C2H4 adsorbed on Ge(100)-(2×1), with one Cl on each dimer atom (coverage 0.78 per nm², intact) was studied in r2SCAN+rVV10 (remark: at best metastable, as a reacted form is lower in r2SCAN+rVV10), where its nearest nonbonded approach of adsorbate H to surface Cl equals 3.09 Å, its largest change in carbon-carbon bond length on adsorption equals 0.001 Å and its maximum change in C–H bond length upon adsorption equals 0.001 Å. GaP (space group F-43m, cubic) (in shear on (111) along [1-10], other stresses relaxed) was studied in r2SCAN meta-GGA (remark: this method missed its lab check), where its ideal shear strength (first maximum of the true stress) equals 9.54 GPa and its ideal-strength-to-shear-modulus ratio equals 0.200. A Zn atom (bonded to 4 O; 3.43 Å from the defect) at interstitial H (charge +1; as a hydroxyl; nearest metals Ga at 2.4 Å, Ga at 2.5 Å, Zn at 2.6 Å, Zn at 2.7 Å and Ga at 2.9 Å) in amorphous phase of In-Ga-Zn-O with 1:3:6 cation stoichiometry was studied in HSE06 on r2SCAN geometries (remark: such values missed their lab check; a learned potential made the glass), where its ⁶⁷Zn C_Q equals -15.6 MHz. the reaction Zr(CH3O)(MeCp)2(CH3)* → Zr(CH3O)(MeCp)2* + CH3* on Si-terminated ZrSi2(021) (axes c < a < b) was studied in optB88-vdW//rev-vdW-DF2 (remark: this method puts whole depositions too far uphill), where its reaction energy with each species adsorbed separately equals -1.10 eV. An O atom (bonded to 1 In and 2 Ga; 3.18 Å from the defect) at an O vacancy with one H 2.2 Å away (charge -1; as H on metal; the missing O was bonded to 1 In and 2 Ga; the metals nearest to the vacant site are Ga at 1.0 Å, Ga at 1.8 Å, In at 2.7 Å, In at 3.0 Å and Zn at 3.4 Å) in amorphous phase of In-Ga-Zn-O with 2:1:1 cation stoichiometry was studied in HSE06 on r2SCAN geometries (remark: such values missed their lab check; a learned potential made the glass; metals trap two of the electrons, and in HSE06 such forms are almost never as stable as charge +1), where its ¹⁷O quadrupolar coupling constant C_Q equals -3.69 MHz. B substituting for C adjacent to As substituting for Si (B_C–As_Si) in 4H-SiC (space group P63mc, hexagonal) (4H polytype, charge +1, spin 1/2, on the quasi-cubic site of C and the quasi-cubic site of Si, about C1 symmetry) was studied in HSE06 hybrid DFT (remark: probably depends on the cell's size), where its net unpaired spin on all arsenic atoms combined equals 0.00 electrons, its net unpaired spin on all boron atoms combined equals 0.29 electrons, its net unpaired spin on all carbon atoms combined equals 0.55 electrons and its net unpaired spin on all silicon atoms combined equals 0.16 electrons. An H atom (neighbours Ga at 1.63 Å (which has 4 O), Zn at 1.80 Å (3 O); nearest O at 2.34 and 2.42 Å) at interstitial H (charge -1; as H on metal; nearest metals Ga at 1.6 Å, Zn at 1.8 Å, Ga at 2.8 Å, Ga at 2.9 Å and Ga at 3.0 Å) in amorphous phase of In-Ga-Zn-O with 1:4:1 cation stoichiometry was studied in LAK on r2SCAN geometries (remark: such values missed their lab check, which had only other elements; a learned potential made the glass; usually not the lowest form at this charge), where its nuclear quadrupole coupling constant C_Q of ²H equals 0.073 MHz and its η_Q equals 0.18. the gas-phase ligand exchange WO(CH3)2F2 + Al(CH3)3 → WO(CH3)3F + Al(CH3)2F was studied in transition-state theory with Eckart tunneling on PBE0-D3(BJ)//ωB97X-D3(BJ) (remark: not checked against measurements; in ωB97M-V at 300 °C it's limited by collisions, so only an upper bound; overstated, as the saddle lies below the reactants), where its decadic logarithm of the reaction rate constant in cm³ per molecule per second at 100 °C in the high-pressure limit equals -9.5, its decadic logarithm of the reaction rate constant in cm³ per molecule per second at 200 °C in the high-pressure limit equals -9.7, its decadic logarithm of the reaction rate constant in cm³ per molecule per second at 300 °C in the high-pressure limit equals -10.4 and its decadic logarithm of the reaction rate constant in cm³ per molecule per second at 400 °C in the high-pressure limit equals -11.1. The bound O–vacancy pair, with the vacancy on the V site, in VSi2 (space group P6222, hexagonal) was studied in RPBE on rescaled r2SCAN geometries (remark: not checked against measurements), where its log₁₀(N_vac/N_host) for a trapped O fraction of 0.5 at T = 100 °C equals -24.5, its log₁₀(N_vac/N_host) for a trapped O fraction of 0.5 at T = 400 °C equals -13.8 and its log₁₀(N_vac/N_host) for a trapped O fraction of 0.5 at T = 800 °C equals -8.9. Within r2SCAN+rVV10, the band of the antisymmetric C-H stretch of CH3 bonded to N (the highest in wavenumber of 3 such; 3 modes per cell) at the reacting site after the step Hf-O-H* + SiH(NMe2)3 → Hf-O-SiH(NMe2)2* + HNMe2 (earlier: HfCl4 binds at O-H and loses Cl as HCl, then H2O replaces the grafted group's Cl with OH, releasing HCl (three times)) on (101) surface of α-cristobalite SiO2 with 4.9 Q³ silanols/nm² (1.6 nm² cell) (remark: the product may have lower forms) is found to have a bond length averaged over the stretching bonds of 1.091 Å and an interatomic force constant along the bond axis, from the Cartesian Hessian of 30.4 eV/Å². Sc substituting for Mg adjacent to Ga substituting for Mg (Sc_Mg–Ga_Mg) in B1 MgO (in its lowest form at each charge) was studied in r2SCAN meta-GGA (remark: the pair may not be bound; not checked against measurements), where its P_min (q = +2, E_F at VBM), lowest principal value of the elastic dipole tensor P_ij (P > 0 for expansion) equals 5.7 eV, its middle eigenvalue of the elastic dipole tensor, charge state +2, E_F at the valence band maximum (positive for lattice expansion) equals 6.1 eV and its highest principal component of the elastic dipole tensor, P_max (charge state +2, Fermi level at the valence band maximum, positive for expansion of the host) equals 6.3 eV. Within r2SCAN on HSE06 geometries, antisite Ga on the As sublattice adjacent to antisite Ga on the As sublattice (Ga_As–Ga_As) in ZB GaAs (charge +1, spin 1/2, about Cs symmetry, nucleus: Ga with 3 As at 2.44 to 2.46 Å and 1 Ga at 2.56 Å, 2.56 Å from the atom with the most spin, mean of 2 alike) (remark: the ground state is unsure; the isotropic part lacks core polarization; in a test radical the isotropic part was over 25% off the all-electron value) is found to have an isotropic hyperfine parameter a(⁶⁹Ga) of 146 MHz and a Ga-69 dipolar hyperfine constant A_dip (A∥ = A_iso + 2A_dip) of 41.6 MHz. Au substituting for Al (Au_Al) in InAl3P4 (space group P-43m, cubic) (an ordered alloy) was studied in HSE06 hybrid DFT, where its PL band width W(300 K) for hole capture by the -2 state equals 0.25 eV. Within RPBE at r2SCAN's lattice, N substituting for O adjacent to C substituting for O (N_O–C_O) in α-Al2O3 (space group R-3c, rhombohedral) (charge +2, C1 symmetry, local vibrational mode: the highest of 2, shared by the defect's C and N) (remark: its lab check passed, but had no case like this) is found to have a mode frequency (harmonic) of 1114 cm⁻¹. K substituting for Mg (K_Mg) in MgZn7Se8 (space group F-43m, cubic) (an ordered alloy) was studied in r2SCAN with HSE06 band edges + a polaron self-interaction correction (remark: the host's gap may be too narrow; this method missed its lab check), where its acceptor ionization energy (−/0) equals 0.97 eV and its E_CBM - E(−/0) equals 1.53 eV. A Zn atom (bonded to 4 O at 1.90 to 2.10 Å) in amorphous phase of In-Ga-Zn-O with 5:1:3 cation stoichiometry (defect-free, quenched sample 6) was studied in r2SCAN meta-GGA (remark: such values missed their lab check; a learned potential made the glass), where its ⁶⁷Zn C_Q equals -28.3 MHz and its η_Q equals 0.82. interstitial Ag in amorphous Zr2Al2O7 (charge +1, Fermi level at mid-gap, mean over cells' lowest sites) was studied in r2SCAN+rVV10 on r2SCAN geometries (remark: not checked against measurements; a learned potential made the glass), where its E_sol vs. bulk Ag equals 1.55 eV and its solution energy relative to a free Ag atom equals -1.62 eV. Within LC-ωPBE-D3(BJ)/SMD//B3LYP-D4, the aqueous cleavage of the Si-N bond of Si(NH2)2F-N(SiH3)2 (a cluster model of silicon nitride) by H2PO4⁻ (3 further explicit waters, etchant at 1 mol/L, associative path) (remark: this method missed its lab check) is found to have a relative Gibbs energy of intermediate 3 (adduct, 25 °C, separated reactants = 0) of -70.8 kJ/mol, a G(INT4, adduct) − G(separated reactants) at 25 °C of -36.4 kJ/mol, a G(TS5, Si–N cleavage) − G(separated reactants) at 25 °C of -14.7 kJ/mol and a Gibbs free energy of the product complex relative to the separated reactants at 25 °C of -55.7 kJ/mol. Within HSE06+rVV10 on r2SCAN+rVV10 geometries, lone cadmium adatom on suspended monolayer graphene with a subnanometre one-ring pore (six C atoms removed) whose 6 edge atoms are each capped by one fluorine atom (remark: not checked against measurements) is found to have an energy barrier for passing through the monolayer from the landing site of 3.08 eV. Within HISS, a Zn monovacancy adjacent to Al substituting for Ga (V_Zn–Al_Ga) in InGaZnO4 (space group P2/m, monoclinic) (with its cations ordered, net spin 0 μB at charge 0 and 1 μB at charge -1, in a metastable form at charge 0) (remark: one charge is never the lowest (negative U); may be a broken-symmetry spin state; such barriers missed their lab check, and real ones can be far lower) is found to have a Marcus barrier for electron capture in charge state 0 of 0.33 eV and a hole capture barrier from Marcus theory (initial charge state -1) of 0.00 eV. a Si vacancy near the interface of SiO2 on Si0.75Ge0.25(110) strained to Si (6.7 Å into the Si0.75Ge0.25 from interface 1, at a site bonded to 2 Ge + 2 Si) was studied in HSE06 hybrid DFT (remark: one site in one model; one charge is only metastable; this method missed its lab check), where its vertical CTL from q = -2 to q = -3 with respect to the Si0.75Ge0.25 VBM equals 1.44 eV, its E_rel (q: -2 → -3, after the vertical transition) equals 0.16 eV, its vertical CTL from q = -3 to q = -2 with respect to the Si0.75Ge0.25 VBM equals 1.16 eV, its E_rel (q: -3 → -2, after the vertical transition) equals 0.12 eV and its configuration-coordinate difference ΔQ between the -2 and -3 charge states equals 3.4 amu^½ Å. Within r2SCAN meta-GGA, an ordered substitutional alloy with Ni occupying 1/16 of the Ru sites in Ru (space group P63/mmc, hexagonal) (neutral Ru15Ni cell of symmetry P-6m2, in tension along [0001], other stresses relaxed) (remark: run without spin, though a magnetic state lies lower at the highest stress) is found to have a transverse strain ε_⊥ orthogonal to [2-1-10] and the load under an applied tensile strain of 10.8% of -2.0 %, a transverse strain ε_⊥ orthogonal to [2-1-10] and the load under an applied tensile strain of 12.5% of -2.4 % and a transverse strain ε_⊥ orthogonal to [2-1-10] and the load under an applied tensile strain of 15% of -2.8 %. Within HSE06 on r2SCAN geometries, an O atom (bonded to 1 In, 1 Ga and 1 Zn at 1.86 to 2.09 Å) in amorphous phase of In-Ga-Zn-O with 1:1:4 cation stoichiometry (defect-free, quenched sample 5) (remark: such values missed their lab check; a learned potential made the glass) is found to have a ¹⁷O quadrupolar coupling constant C_Q of 3.75 MHz. Within ωB97M-V/C-PCM//B3LYP-D4, the breaking of the silicon-silicon bond in Si(SiH3)2(OH)-SiH3 (a molecular model of silicon) by the OH⁻ ion in water (6 further explicit waters, etchant at 1 mol/L, associative path) (remark: this method missed its lab check; the change with temperature is unreliable) is found to have a log₁₀(k_TST/s⁻¹) per bond (80 °C, [etchant] = 1 M) of 6.0. rutile TiO2 with 2 Ti replaced by La and 1 oxygen vacancy in a supercell of 8 formula units (lowest arrangement found, (101) film clamped to the lattice of SnO2, space group P1, the ideal rutile cell's axes) was studied in r2SCAN+rVV10 (remark: not checked against measurements; the rutile cell is probably only metastable; the rutile cell is partly reconstructed; for one orientation of the dopants; the film keeps a shear from its dopants' order), where its unit cell parameter a equals 5.006 Å, its b lattice parameter equals 4.761 Å and its lattice parameter c equals 3.192 Å. Antisite N on the B sublattice adjacent to Be substituting for B (N_B–Be_B) in hexagonal BN (at the measured lattice, charge +1, atom: Be with 3 N at 1.52 to 1.62 Å, part of the defect) was studied in r2SCAN meta-GGA, where its net Bader charge on Be in the ground state equals 1.66 e. Within r2SCAN on r2SCAN+rVV10 geometries, a surface Hf atom (bonded to 6 O, and to Cl of the adsorbate; 1.6 Å below the adsorbate-free surface's top heavy atom; one of 2 alike) beside intact adsorbed SOCl2 on hydroxylated m-HfO2(-111) with terminal and bridging OH coverages of 2.3 and 2.3 nm⁻² (coverage 0.76 per nm²) (remark: partly dissociated, with a bond stretched by over 18%; at best metastable, as a reacted form is lower) is found to have a net Bader charge of the hafnium atom in the ground state of 2.61 e, a Bader atomic charge q(Hf) in the core-hole final state, hole charge counted of 2.74 e and a range of initial-state Hf 4f7/2 core-level shifts among like atoms (max − min) of 0.11 eV. Within BEEF-vdW on rev-vdW-DF2 geometries, an ordered monolayer of the thiol C12H26S (R-SH → RS* + ½ H2, R = dodecyl) on bare Cu(110) (4.46 molecules per nm², 2 per cell) (remark: this kind of calculation missed its lab check; without the metal adatoms that real thiolates bind; such changes were mostly too negative; a thicker slab binds a little more weakly) is found to have a coating-induced work function change of -0.57 eV. F at the coincidence interface of Cu(111) with two sheets of graphene (one solute atom per 0.66 nm², matched at 12:13 surface cells, rotated by 16.1°, graphene strained by -1.5% and -1.5%) was studied in r2SCAN+rVV10 (remark: the same calculation in r2SCAN missed its lab check; an idealized interface, with no sites tried inside the graphene), where its Rice-Wang change in work of separation per solute atom, solute on the Cu fracture surface (negative if embrittling) equals -0.41 eV and its areal change in interface separation energy caused by the solute, solute left on the Cu surface equals -0.10 J m-2. Within harmonic transition-state theory on RPBE//rev-vdW-DF2, the reaction Ti(CH3)2Cp2* → Ti(CH3)Cp2* + CH3* on Si/Ti-terminated C54-TiSi2(131) (axes a < b < c) (remark: an adsorbate's ring lies on the surface, and has nearly left its metal; the barrier may be too low, as DFT didn't follow the whole path) is found to have a log10 of the reverse rate coefficient in s⁻¹ per surface site at 300 °C, for unit coverages of the reacting species of 9.6. Within r2SCAN meta-GGA, a threefold-coordinated Ge atom with one dangling bond and three Ge neighbours, near the interface between Al2O3 and Ge(001) (0.7 Å into the Ge from interface 1, the upper (001) face of Ge against Al2O3, total charge 0, reaction: among the atoms of Ge-H + HF, a step that breaks Ge-F, Ge-H, Ge-O, Al-O, O-Al and O-H and forms Ge-O, Ge-O, Ge-F, Al-O, Al-O, Al-F and H-H) (remark: one path at one site in one model; a more direct path may be much lower; an end point may not be fully relaxed; may include a change elsewhere in the stack; more than one step, with one saddle converged; not checked against measurements) is found to have a reverse activation energy of 1.06 eV. Fe substituting for Ti (Fe_Ti) in TiSi (space group Pnma, orthorhombic) (rich limits set by the pure elements or spontaneous vacancies, ignoring other compounds) was studied in optB86b-vdW on r2SCAN geometries (remark: not checked against measurements), where its Fe impurity formation energy in the Ti-rich limit, referenced to bulk Fe equals 2.19 eV and its Fe impurity formation energy in the Si-rich limit, referenced to bulk Fe equals 0.64 eV.